Calculated properties

At the a learned potential, harmonic, on a structure that the potential relaxed and DFT didn't level, FeTi2P3O12 (R3c) (element: Fe) shows a lowest zone-center optical phonon frequency (MLIP, imaginary shown as negative) of 96 1/cm, a highest Γ-point phonon frequency without LO-TO splitting (machine-learning potential) of 1196 1/cm, a lowest vibrational wavenumber among modes that double the unit cell (machine-learned force field, negative when imaginary) of 64 1/cm, a most negative phonon frequency (MLIP, 0 if no imaginary modes) of 0 1/cm, a maximum phonon frequency (machine-learning potential) of 1198 1/cm and an average vibrational frequency calculated with a machine-learned force field of 498 1/cm.
At the Boltzmann equation in the hybrid HSE06 level, delafossite CuAlO2 (R-3m) (temperature: 300, grain: 20) shows an average κ_L at 300 K (HSE06, BTE) of 61.00 W/m-K, a smallest principal value of the HSE06 BTE lattice thermal conductivity tensor at 300 K of 53.20 W/m-K, a κ_L anisotropy (max/min) at 300 K from the HSE06 phonon BTE of 1.44, a HSE06 mean relative line width of the phonon modes at 300 K from the Peierls-Boltzmann equation of 0.86 %, a HSE06 BTE fraction of phonon thermal conductivity arising from intermode tunneling at 300 K of 0.24 % and an isotropically averaged κ_ph for 20 nm grains at 300 K at the HSE06 level of 16.3 W/m-K. Experimentally, it has a thermal conductivity of 3.5 W/(m K) (delafossite, 298 K).
According to HSE06, LiCu3HfTiO6 (C2) has a magnetic moment of 0.00 Bohr magnetons per atom.
At the r2SCAN+rVV10 with independent particles and HSE06's gap level, Ba3CdTe5 (P63/m) shows a spread in the absorption edge across light polarizations of 0.22 eV, an ε_∞ (IPA) of 7.91, a theoretical maximum solar cell efficiency for a film 500 nm thick of 12.7 % and an α(589 nm) of 4.49 per μm.
According to r2SCAN+rVV10, Rb3Cu5Se5 (Imm2) has a magnetic moment of 0.00 Bohr magnetons per atom.
At the r2SCAN level, CaB2C16 (C2/m) shows a shear modulus G of 85 GPa and a Young's modulus of 203 GPa.
According to AMSET without the carriers' screening of phonons (r2SCAN's bands fitted to HSE06's, with spin-orbit coupling), RaBaCe2As4 (Imma) (temperature: 600, bands: hse06, carriers: holes, doping: 19) has a p-type carrier mobility at 600 K computed with AMSET of 7 cm²/(V s), a second-best-axis μ_p at 600 K computed with AMSET of 7 cm²/(V s), a Fröhlich scattering fraction for holes in the impurity-free crystal at 600 K of 95 %, a 1/τ_POP (holes, pure crystal, 600 K) of 183.2 per ps, a μ_h (p = 10¹⁹ cm⁻³, 600 K, AMSET) of 7 cm²/(V s) and a hole conductivity σ_p from AMSET (10¹⁹ holes/cm³, 600 K) of 11 S/cm.
According to r2SCAN+rVV10, Ba3As (C2/m) has a shear modulus G of 6 GPa and a Young's modulus of 16 GPa.
According to r2SCAN, ScHf4C6 (I4/mmm) has an average volume per atom of 12.4 Å³/atom.
At the r2SCAN+rVV10 level, Ni2AlGe2 (P3m1) shows an E_form of -0.26 eV/atom.
At the PBEsol level, MgCu2Ge (Cmcm) shows a room-temperature resistivity of 11.1 μΩ-cm.
At the r2SCAN level, Y3Zn2Al2Ge4As(0001) (R3m) shows a γ_surf of 0.63 J/m².
At the isotropic Eliashberg theory in r2SCAN level, Zr2Si (I4/mcm) shows an isotropic Eliashberg T_c (r2SCAN, SOC-corrected where applicable) of 0.0 K.
According to r2SCAN, Co2NiGaSn2 (Cmmm) has a maximum atomic magnetic moment μ_max of 1.15 μB, a μ_0M of 0.00 T, a Fermi-level spin polarization magnitude of 0.00 % and a FM stabilisation energy against the most favourable competing order of -39 meV per magnetic atom.
According to PBEsol, Nb2C (P-3m1) has a shear modulus G of 66 GPa and a Young's modulus of 182 GPa.
At the r2SCAN level, CdSnP14 (Pnma) shows an average volume per atom of 22.6 Å³/atom.
At the r2SCAN level, CsNi2Te2 (I4/mmm) shows a density ρ of 6.19 g/cm³, an energy relative to competing phases of 50 meV atom⁻¹, a cohesive energy per atom of 3.36 eV/atom and a DOS at the Fermi level of 0.75 per eV per atom.
At the r2SCAN level, Hf4Si3AsTe4 (P21/m) shows a magnetic moment of 0.00 Bohr magnetons per atom.
At the r2SCAN level, Ba7Bi8O24 (R32) shows a density ρ of 7.77 g/cm³, an energy relative to competing phases of 9 meV atom⁻¹, a cohesive energy per atom of 4.45 eV/atom and a DOS at the Fermi level of 0.12 per eV per atom.
According to r2SCAN, the (201) surface of Ca4NiO5 (C2/m) has a γ_surf of 0.90 J/m².
According to r2SCAN+rVV10, Cs2Ag2Cu2TaVTe8 (P2) has a shear modulus G of 10 GPa and a Young's modulus of 25 GPa.
At the AMSET without the carriers' screening of phonons (r2SCAN's bands fitted to HSE06's, with spin-orbit coupling) level, ordered Ga0.5Al0.5Te (R3m) (temperature: 600, bands: hse06, carriers: electrons, doping: 19) shows a Seebeck coefficient calculated with AMSET at 600 K and an electron concentration of 10¹⁹ cm⁻³ of -330 μV/K, a maximum n-type power factor at 600 K (AMSET) of 26.0 μW/(cm K²), an n-type PF_max at 600 K (AMSET, best axis) of 30.8 μW/(cm K²), a best-to-worst-axis S²σ ratio at 600 K from AMSET, at the electron concentration that maximizes the best-axis S²σ of 2.2 and a zT_max (n-type, 600 K, assumed κ_lat) of 0.93.
At the optB86b-vdW level, TaSe2 (C2/m) shows an E_form of -0.81 eV/atom.
At the r2SCAN+rVV10 level, Rh2SiSe3 (Pm) shows a bulk modulus B of 139 GPa.
At the r2SCAN with the coupling to phonons level, SrAlSn (P63/mmc) shows a Sommerfeld constant γ from r2SCAN of 1.37 mJ/(mol K²).
At the HSE06 level, K6NaGeVO8 (P21) shows an average volume per atom of 18.5 Å³/atom.
At the HSE06 level, CsRb2TaTe4 (Pnma) shows a calculated energy gap of 2.21 eV.
At the HSE06 level, Li3Ti4PdPt3In3Sn (Cm) shows a calculated energy gap of 1.13 eV.
According to HSE06, Th2GeO6 (Ccce) has a magnetic moment of 0.00 Bohr magnetons per atom.
At the r2SCAN level, PaC (I41md) shows a magnetic moment of 0.00 Bohr magnetons per atom.
According to r2SCAN, the (110) surface of NaCaPbInSe4 (Imma) has an IP of 5.17 eV.
At the DD-r2SCANH with spin-orbit coupling level, Li2PbTeO6 (R3) shows a DD-r2SCANH minimum direct gap minus fundamental gap of 0.18 eV.